DFT results

Task: estimate the r2SCAN meta-GGA result for a single aluminum impurity atom in CoPd in Cmcm (remark: it replaces Co).
Answer: solution enthalpy at the solid solubility limit 0.91 eV and ΔV on adding the solute 2.4 Å³ per solute atom

Q: What does r2SCAN meta-GGA give for a dilute C-on-O substitution (CO) in rutile-type IrO₂?
A: The solution enthalpy at the solid solubility limit is 2.91 eV and the ΔV on adding the solute is 1.8 Å³ per solute atom.

Task: estimate the r2SCAN meta-GGA result for a single phosphorus impurity atom in Zr₅SiSb₃ in P6₃/mcm (remark: it replaces Si).
Answer: solution enthalpy at the solid solubility limit 0.21 eV and ΔV on adding the solute -0.8 Å³ per solute atom

Q: What does r2SCAN meta-GGA give for a single aluminum impurity atom in V₃GeC in Cmcm (remark: it replaces Ge)?
A: The solution enthalpy at the solid solubility limit is 0.47 eV and the ΔV on adding the solute is 0.9 Å³ per solute atom.

Q: What does r2SCAN meta-GGA give for a single platinum impurity atom in ε-Cu₃Sn in Pmmn (remark: it replaces Cu)?
A: The solution enthalpy at the solid solubility limit is 0.49 eV and the ΔV on adding the solute is 3.9 Å³ per solute atom.

Q: What does r2SCAN meta-GGA give for a single copper impurity atom in B1 ScSe (remark: it replaces Se)?
A: The solution enthalpy at the solid solubility limit is 0.01 eV and the ΔV on adding the solute is 0.0 Å³ per solute atom.

Task: estimate the r2SCAN meta-GGA result for a single titanium impurity atom in CaLaCo₄B₄ in P4/mmm (remark: it replaces Ca).
Answer: solution enthalpy at the solid solubility limit 2.81 eV, ΔV on adding the solute -10.4 Å³ per solute atom and solute magnetic moment 1.0 μB

Q: What does r2SCAN meta-GGA give for a single nickel impurity atom in D019 Fe₃Sn in P6₃/mmc (remark: it replaces Fe)?
A: The solution enthalpy at the solid solubility limit is 0.30 eV, the ΔV on adding the solute is -1.7 Å³ per solute atom and the solute magnetic moment is 0.4 μB.

Task: estimate the r2SCAN meta-GGA result for a dilute S solute in B2 RuAl in Pm-3m (remark: it replaces Al).
Answer: solution enthalpy at the solid solubility limit 0.98 eV and ΔV on adding the solute -2.1 Å³ per solute atom

Task: estimate the r2SCAN meta-GGA result for a single gallium impurity atom in Ti3P-type Nb₃Si (remark: it replaces Si).
Answer: solution enthalpy at the solid solubility limit 0.43 eV and ΔV on adding the solute 2.1 Å³ per solute atom

Task: estimate the r2SCAN meta-GGA result for a single bismuth impurity atom in delta-WC (remark: it replaces W).
Answer: solution enthalpy at the solid solubility limit 8.07 eV and ΔV on adding the solute 8.4 Å³ per solute atom

Task: estimate the r2SCAN meta-GGA result for a single iridium impurity atom in Ta₃AlC₂ MAX phase (remark: it replaces Al).
Answer: solution enthalpy at the solid solubility limit 2.75 eV and ΔV on adding the solute 1.5 Å³ per solute atom